Calculated properties

* 4H-silicon carbide (P6₃mc, #186), hafnium substitutional on carbon (HfC), 4H polytype, C(h) site, neutral, Hf relaxed off-site into an interstitial-vacancy-like configuration, defect concentration 1×10²⁰ cm⁻³: PBEsol (partly with r2SCAN force constants) + T-matrix and Boltzmann transport (remark: the same calculation in r2SCAN missed its lab check; from a small supercell, whose images affect the defect strongly; rough, as it relaxed to another structure than r2SCAN's; that move may be an artifact of one k-point; rough, as its distortion may be an artifact of one k-point) mean phonon-defect scattering rate from the force-constant change alone (2 THz) 1.6 ns⁻¹, mean phonon-defect scattering rate from the force-constant change alone (3 THz) 18 ns⁻¹, mean phonon-defect scattering rate from the force-constant change alone (4 THz) 250 ns⁻¹, mean phonon-defect scattering rate from the force-constant change alone (6 THz) 140 ns⁻¹, mean phonon-defect scattering rate from the force-constant change alone (8 THz) 190 ns⁻¹, mean phonon-defect scattering rate from the force-constant change alone (12 THz) 170 ns⁻¹
* α-aluminum oxide (R3̄c, #167), carbon substitutional on aluminum (CAl), q = +1, C relaxed off-site, no electron–phonon scattering, defect density 1e20 cm⁻³: PBEsol (partly with r2SCAN force constants) + T-matrix and Boltzmann transport (remark: the same calculation in r2SCAN missed its lab check on dopants that give free carriers; the defect's scattering is probably a little low) mean phonon-defect scattering rate from the force-constant change alone (2 THz) 1.7 ns⁻¹, mean phonon-defect scattering rate from the force-constant change alone (3 THz) 8.8 ns⁻¹, mean phonon-defect scattering rate from the force-constant change alone (4 THz) 31 ns⁻¹, mean phonon-defect scattering rate from the force-constant change alone (6 THz) 220 ns⁻¹, mean phonon-defect scattering rate from the force-constant change alone (8 THz) 190 ns⁻¹, mean phonon-defect scattering rate from the force-constant change alone (12 THz) 220 ns⁻¹
* BN (F-43m), As on N's site, charge +2, no free-carrier scattering, 1e20 defects/cm³: r2SCAN + T-matrix and Boltzmann transport (remark: this method missed its lab check on dopants that give free carriers; the defect's scattering is probably a little low; rough, as its electronic state depends on the k-points; the force constants are rough) mean phonon-defect scattering rate from the force-constant change alone (3 THz) 1.2 ns⁻¹, mean phonon-defect scattering rate from the force-constant change alone (4 THz) 4.5 ns⁻¹, mean phonon-defect scattering rate from the force-constant change alone (6 THz) 33 ns⁻¹, mean phonon-defect scattering rate from the force-constant change alone (8 THz) 150 ns⁻¹, mean phonon-defect scattering rate from the force-constant change alone (12 THz) 270 ns⁻¹, mean phonon-defect scattering rate from the force-constant change alone (16 THz) 200 ns⁻¹
* 2H-aluminum nitride, palladium substitutional on aluminum (PdAl), neutral defect with 3 unpaired electrons, concentration 1 × 10²⁰ cm⁻³: r2SCAN + T-matrix and Boltzmann transport (remark: this method missed its lab check; leaves out scattering by the defect's spin or reorientation) mean phonon-defect scattering rate from the force-constant change alone (2 THz) 0.29 ns⁻¹, mean phonon-defect scattering rate from the force-constant change alone (3 THz) 1.8 ns⁻¹, mean phonon-defect scattering rate from the force-constant change alone (4 THz) 8.9 ns⁻¹, mean phonon-defect scattering rate from the force-constant change alone (6 THz) 190 ns⁻¹, mean phonon-defect scattering rate from the force-constant change alone (8 THz) 88 ns⁻¹, mean phonon-defect scattering rate from the force-constant change alone (12 THz) 72 ns⁻¹